DFT results

1. ZnIn2SnN4 (I-4): PET-OMat-S+D3(BJ) (machine-learned potential) (remark: without LO-TO splitting) highest phonon wavenumber at q = 0 (without LO–TO splitting) 602 1/cm
2. ordered Sn0.8Ge0.2Te (No. 79), +2.25% shear strain between [100] and [001]: PET-OMat-S (machine-learned potential) (remark: doubtful: the cells may differ in a second way, such as a distortion that only some of them made, so their differences needn't come from the stated change; without LO-TO splitting) highest phonon wavenumber at q = 0 (without LO–TO splitting) 130 1/cm
3. W5VN6 (No. 187): MACE-MPA-0 (machine-learned potential) (remark: without LO-TO splitting) highest phonon wavenumber at q = 0 (without LO–TO splitting) 577 1/cm
4. Sr2MgZn (P4/mmm), +3.38% shear strain between [100] and [001]: PBEsol+SOC (remark: without LO-TO splitting) highest phonon wavenumber at q = 0 (without LO–TO splitting) 172 1/cm
5. eta-AuSn4 (No. 68), +3% uniaxial strain along [100]: r²SCAN (remark: without LO-TO splitting) highest phonon wavenumber at q = 0 (without LO–TO splitting) 133 1/cm
6. Mg2Sc2Ir4B (No. 139): GGA-PBEsol (remark: without LO-TO splitting) highest phonon wavenumber at q = 0 (without LO–TO splitting) 680 1/cm
7. Mg2Nb2Zr (No. 139), on the lattice of Mg2Hf2Zr: r²SCAN (remark: without LO-TO splitting) highest phonon wavenumber at q = 0 (without LO–TO splitting) 225 1/cm
8. ordered Sn0.5Si0.5O2 (No. 13): PET-OMAD-S (machine-learned potential) (remark: without LO-TO splitting) highest phonon wavenumber at q = 0 (without LO–TO splitting) 823 1/cm
9. ordered Ge2.5Si0.5N4 (No. 166): GGA-PBEsol (remark: without LO-TO splitting) highest phonon wavenumber at q = 0 (without LO–TO splitting) 849 1/cm
10. Co4HfNbSi4 (Cmmm), +1.6% uniaxial strain along [100]: r²SCAN (remark: without LO-TO splitting) highest phonon wavenumber at q = 0 (without LO–TO splitting) 545 1/cm
11. CaY2TiO6 (No. 146): r²SCAN (remark: without LO-TO splitting) highest phonon wavenumber at q = 0 (without LO–TO splitting) 649 1/cm
12. Zr4CN3 (No. 166), at 9 GPa: GGA-PBEsol (remark: without LO-TO splitting) highest phonon wavenumber at q = 0 (without LO–TO splitting) 628 1/cm